1. O7 Ru2 Si1 in No. 15: r2SCAN+rVV10 ΔE_f -1.6 eV per atom
2. Co1 Si1 Te4 in No. 4: r2SCAN+rVV10 ΔE_f -0.1 eV per atom
3. Bi2 Mn2 Pd1 in No. 10: r2SCAN+rVV10 ΔE_f -0.2 eV per atom
4. Fe3 Ge1 in No. 194: DFT-r2SCAN ΔE_f -0.1 eV per atom
5. Ag1 Ga1 O2 Sn1 in No. 147: r2SCAN+rVV10 ΔE_f -1.2 eV per atom
6. Cs1 Cu1 Fe2 Se4 in No. 28: DFT-r2SCAN ΔE_f -0.7 eV per atom
7. Ag1 O6 Sb1 Te1 in No. 163: r2SCANh ΔE_f -1.1 eV per atom
8. Ta3N2 in P63/mmc: DFT-r2SCAN ΔE_f -1.0 eV per atom
9. Ba3 O7 Re2 in No. 63: DFT-HSE06 ΔE_f -2.2 eV per atom
10. Cr1 Mn7 O8 in No. 131: r2SCAN+U ΔE_f -1.9 eV per atom
11. Co1 Mo3 P4 in No. 166: r2SCAN+rVV10 ΔE_f -0.4 eV per atom
12. ordered Hg0.2Zn0.8Se in No. 82: r2SCAN+rVV10 ΔE_f -0.7 eV per atom
13. Al2HfTe5 in P21/m: r2SCAN+rVV10 ΔE_f -0.7 eV per atom
14. Al1 Co1 O3 in No. 155, no spin: DFT-r2SCAN ΔE_f -2.3 eV per atom
15. Al2 Mn1 in No. 71: DFT-r2SCAN ΔE_f -0.2 eV per atom
16. Ca1 F7 Ni1 Y1 in No. 4: r2SCAN+U ΔE_f -3.7 eV per atom
17. H1 O2 V1 in No. 62: r2SCAN+U ΔE_f -2.0 eV per atom
18. P4 Sb2 Zn3 in No. 7: r2SCAN+rVV10 ΔE_f -0.2 eV per atom
19. orthorhombic kappa-Ga2O3: DFT-r2SCAN ΔE_f -2.1 eV per atom; vs expt.: Ga2O3 (monoclinic, C2/m): formation enthalpy = -1089.1 kJ/mol (298 K)
20. B1 Ga2 in No. 204: DFT-r2SCAN ΔE_f 0.2 eV per atom
21. O16 Sr8 V3 Y1 in No. 87: r2SCAN+U ΔE_f -3.1 eV per atom
22. Ag3 O4 V1 in No. 5: DFT-r2SCAN ΔE_f -1.2 eV per atom
23. O4 Ru1 Ti1 in No. 109: DFT-r2SCAN ΔE_f -2.2 eV per atom
24. Bi1 Ir1 O3 in No. 15, no spin: r2SCAN+rVV10 ΔE_f -1.0 eV per atom
25. Al1 N5 Ti3 in No. 156: DFT-r2SCAN ΔE_f -1.6 eV per atom
26. Ga1 O1 Sc1 in No. 129: DFT-r2SCAN ΔE_f -2.2 eV per atom
27. Au1 B1 Ni1 in No. 59: DFT-r2SCAN ΔE_f -0.2 eV per atom
28. Fe1 La1 O5 Sn1 in No. 14: r2SCAN+U+rVV10 ΔE_f -2.4 eV per atom
29. Ba1 Mg1 N3 Ta1 in No. 15, no spin: DFT-r2SCAN ΔE_f -1.3 eV per atom
30. Au1 Co1 Cu1 Se3 in No. 164: r2SCAN+rVV10 ΔE_f -0.2 eV per atom
31. Co2 La1 Ru2 Y1 in No. 115: DFT-PBEsol ΔE_f -0.1 eV per atom
32. NaCl-type MgTe: r2SCAN+rVV10 ΔE_f -1.0 eV per atom; vs expt.: MgTe (wurtzite (B4), P63mc): formation enthalpy = -208 kJ/mol (298 K)